According to r2SCAN, CaY2SnO6 (R3) has an elastic constant (C15) of 8.8 GPa.

According to r2SCAN, CaPt4In (F-43m, No. 216) has an elastic constant (C11) of 209 GPa, an elastic constant (C12) of 133 GPa and an elastic constant (C44) of 63.5 GPa.

At the r2SCAN level, YbCl2 (Pbca) shows an elastic constant (C44) of 21.7 GPa, an elastic constant (C55) of 16.9 GPa and an elastic constant (C66) of 15.6 GPa.

At the r2SCAN level, V6Cr2Al (C2/m) shows an elastic constant (C11) of 216 GPa, an elastic constant (C12) of 111 GPa, an elastic constant (C13) of 83.3 GPa, an elastic constant (C22) of 221 GPa, an elastic constant (C23) of 73.5 GPa and an elastic constant (C33) of 185 GPa.

According to r2SCAN, SrLaPt2In4 (Amm2, No. 38) has an elastic constant (C44) of 20.6 GPa, an elastic constant (C55) of 30.4 GPa and an elastic constant (C66) of 61.0 GPa.

According to r2SCAN+U, Fe5Sb(PO4)6 (P1, No. 1) has an elastic constant (C24) of -13.5 GPa, an elastic constant (C25) of -2.9 GPa, an elastic constant (C26) of -21.3 GPa, an elastic constant (C34) of -14.2 GPa, an elastic constant (C35) of -22.4 GPa and an elastic constant (C36) of -5.6 GPa.

According to r2SCAN, ScIrSn (P-62m, No. 189) has an elastic constant (C11) of 242 GPa, an elastic constant (C12) of 119 GPa, an elastic constant (C13) of 125 GPa, an elastic constant (C33) of 120 GPa and an elastic constant (C44) of 76.0 GPa.

At the r2SCAN level, ErCu4Cd (F-43m, No. 216) shows an elastic constant (C11) of 180 GPa, an elastic constant (C12) of 87.7 GPa and an elastic constant (C44) of 63.8 GPa.

At the r2SCAN level, CaMgCu2 (R-3m, No. 166) shows an elastic constant (C11) of 91.2 GPa, an elastic constant (C12) of 55.6 GPa, an elastic constant (C13) of 21.6 GPa, an elastic constant (C33) of 51.8 GPa, an elastic constant (C44) of 17.5 GPa and an elastic constant (C14) of 0.4 GPa.

At the r2SCAN level, ordered GeTe0.2Se0.8 (C2/m, No. 12) shows an elastic constant (C44) of 41.1 GPa, an elastic constant (C55) of 51.4 GPa, an elastic constant (C66) of 63.4 GPa, an elastic constant (C15) of -9.3 GPa, an elastic constant (C25) of -17.4 GPa and an elastic constant (C35) of 20.5 GPa.

According to r2SCAN+U, Ca2VO4 (I-42d) has an elastic constant (C11) of 110 GPa, an elastic constant (C12) of 62.9 GPa, an elastic constant (C13) of 57.6 GPa, an elastic constant (C33) of 137 GPa, an elastic constant (C44) of 39.5 GPa and an elastic constant (C66) of 25.7 GPa.

At the r2SCAN level, Sr4In5Ge2 (P2/m, No. 10) shows an elastic constant (C46) of 0.3 GPa.

At the r2SCAN level, ScHf2ZrAs4 (P2/m, No. 10) shows an elastic constant (C11) of 207 GPa, an elastic constant (C12) of 62.9 GPa, an elastic constant (C13) of 90.5 GPa, an elastic constant (C22) of 207 GPa, an elastic constant (C23) of 90.8 GPa and an elastic constant (C33) of 180 GPa.

At the r2SCAN level, Sr4Zn6F19 (I23, No. 197) shows an elastic constant (C11) of 115 GPa, an elastic constant (C12) of 43.7 GPa and an elastic constant (C44) of 26.8 GPa.

According to r2SCAN+U+rVV10, Tl2Mn(SO4)2·6H2O (P21/c) has an elastic constant (C44) of 8.9 GPa, an elastic constant (C55) of 13.4 GPa, an elastic constant (C66) of 4.7 GPa, an elastic constant (C15) of -6.2 GPa, an elastic constant (C25) of -0.4 GPa and an elastic constant (C35) of -3.3 GPa.

At the r2SCAN level, FeRh5Al6 (Immm) shows an elastic constant (C11) of 368 GPa, an elastic constant (C12) of 124 GPa, an elastic constant (C13) of 108 GPa, an elastic constant (C22) of 371 GPa, an elastic constant (C23) of 124 GPa and an elastic constant (C33) of 366 GPa.

At the r2SCAN level, TiSbTe (Immm, No. 71) shows an elastic constant (C44) of 45.4 GPa, an elastic constant (C55) of 81.4 GPa and an elastic constant (C66) of 43.1 GPa.

At the r2SCAN+rVV10 level, Zn(N3)2 (P21/c) shows an elastic constant (C44) of 19.8 GPa, an elastic constant (C55) of 11.4 GPa, an elastic constant (C66) of 8.9 GPa, an elastic constant (C15) of 2.8 GPa, an elastic constant (C25) of 0.7 GPa and an elastic constant (C35) of 5.4 GPa.

According to r2SCAN, ErCu3O2(SeO3)2Cl francisite has an elastic constant (C11) of 154 GPa, an elastic constant (C12) of 78.0 GPa, an elastic constant (C13) of 74.6 GPa, an elastic constant (C22) of 164 GPa, an elastic constant (C23) of 61.6 GPa and an elastic constant (C33) of 136 GPa.

At the r2SCAN level, Zr4SnSb7 (Pm, No. 6) shows an elastic constant (C46) of -2.4 GPa.

According to r2SCAN+rVV10, BaSrSb (P4/nmm, No. 129) has an elastic constant (C11) of 51.8 GPa, an elastic constant (C12) of 18.3 GPa, an elastic constant (C13) of 13.2 GPa, an elastic constant (C33) of 65.9 GPa, an elastic constant (C44) of 14.8 GPa and an elastic constant (C66) of 29.3 GPa.

At the r2SCAN+rVV10 level, C13H11CoNO6 (P-1, No. 2) shows an elastic constant (C24) of 0.7 GPa, an elastic constant (C25) of 10.7 GPa, an elastic constant (C26) of -24.1 GPa, an elastic constant (C34) of 12.7 GPa, an elastic constant (C35) of 16.6 GPa and an elastic constant (C36) of -13.1 GPa.

At the r2SCAN level, Sr2LaAg2 (P4/mbm) shows an elastic constant (C11) of 50.1 GPa, an elastic constant (C12) of 25.3 GPa, an elastic constant (C13) of 25.0 GPa, an elastic constant (C33) of 39.5 GPa, an elastic constant (C44) of 14.9 GPa and an elastic constant (C66) of 14.5 GPa.

At the r2SCAN level, IrGaGe2 (Cmcm) shows an elastic constant (C44) of 85.3 GPa, an elastic constant (C55) of 52.8 GPa and an elastic constant (C66) of 57.0 GPa.